DFT results

HSE06 gives Al on Si's site with added H near the interface of nitrided SiO2 on the polar faces of 4H-SiC (0.5 Å into the 4H-SiC from interface 1, the Si face, (0001), of 4H-SiC against nitrided SiO2) (remark: one site in one model; a metastable level; its depth differs with its charge; this method missed its lab check) a thermodynamic charge-state transition energy (0/-1) measured from the valence band top of 4H-SiC of 2.85 eV.